Computed values

Within r2SCAN, SrCu9Ge4 (strontium copper germanide) (#140) (remark: metallic, and in good metals electrons carry most of the heat) is found to have an electronic thermal conductivity by Wiedemann Franz at 300 K of 39 W/(m K), a bulk over shear modulus of 2.00, a longitudinal sound speed of 5.02 km/s, a transverse sound speed of 2.75 km/s, a mean sound speed of 3.07 km/s, a Debye temperature of 376 K and a minimum lattice thermal conductivity of 0.99 W/(m K).
La4S2SeSi (#10) was studied in r²SCAN+rVV10 (remark: metallic, and in good metals electrons carry most of the heat), where its electronic thermal conductivity by Wiedemann Franz at 300 K (r2SCAN) equals 28 W/(m K), its bulk over shear modulus equals 1.79, its longitudinal sound speed equals 4.87 km/s, its transverse sound speed equals 2.76 km/s, its mean sound speed equals 3.07 km/s, its Debye temperature equals 303 K and its minimum lattice thermal conductivity equals 0.64 W/(m K).
Within r2SCAN, the Ni-Cu-Al compound Ni2CuAl (#123) (remark: metallic, and in good metals electrons carry most of the heat) is found to have an electronic thermal conductivity by Wiedemann Franz at 300 K of 84 W/(m K), a bulk over shear modulus of 2.08, a longitudinal sound speed of 6.35 km/s, a transverse sound speed of 3.44 km/s, a mean sound speed of 3.83 km/s, a Debye temperature of 510 K and a minimum lattice thermal conductivity of 1.5 W/(m K).
Within r2SCAN, L21 Pd2SnTm (remark: metallic, and in good metals electrons carry most of the heat) is found to have an electronic thermal conductivity by Wiedemann Franz at 300 K of 14 W/(m K), a bulk over shear modulus of 4.02, a longitudinal sound speed of 3.87 km/s, a transverse sound speed of 1.67 km/s, a mean sound speed of 1.89 km/s, a Debye temperature of 212 K and a minimum lattice thermal conductivity of 0.57 W/(m K).
Within r2SCAN, the Ti-Ru-Cu compound Ti4RuCu (#123) (remark: metallic, and in good metals electrons carry most of the heat) is found to have an electronic thermal conductivity by Wiedemann Franz at 300 K of 32 W/(m K), a bulk over shear modulus of 2.04, a longitudinal sound speed of 6.21 km/s, a transverse sound speed of 3.38 km/s, a mean sound speed of 3.77 km/s, a Debye temperature of 453 K and a minimum lattice thermal conductivity of 1.2 W/(m K).
Within r2SCAN, the Sc-Ni-Ru compound Sc3NiRu2 (#65) (remark: metallic, and in good metals electrons carry most of the heat) is found to have an electronic thermal conductivity by Wiedemann Franz at 300 K of 110 W/(m K), a bulk over shear modulus of 2.20, a longitudinal sound speed of 5.74 km/s, a transverse sound speed of 3.06 km/s, a mean sound speed of 3.42 km/s, a Debye temperature of 403 K and a minimum lattice thermal conductivity of 1.0 W/(m K).
Within r2SCAN, CaRhZn (Imma) (remark: metallic, and in good metals electrons carry most of the heat) is found to have an electronic thermal conductivity by Wiedemann Franz at 300 K of 28 W/(m K), a bulk over shear modulus of 2.62, a longitudinal sound speed of 4.68 km/s, a transverse sound speed of 2.35 km/s, a mean sound speed of 2.64 km/s, a Debye temperature of 300 K and a minimum lattice thermal conductivity of 0.76 W/(m K).
Within r2SCAN, the Ba-Au-In compound BaAuIn3 (#107) (remark: metallic, and in good metals electrons carry most of the heat) is found to have an electronic thermal conductivity by Wiedemann Franz at 300 K of 42 W/(m K), a bulk over shear modulus of 2.13, a longitudinal sound speed of 3.24 km/s, a transverse sound speed of 1.74 km/s, a mean sound speed of 1.94 km/s, a Debye temperature of 191 K and a minimum lattice thermal conductivity of 0.41 W/(m K).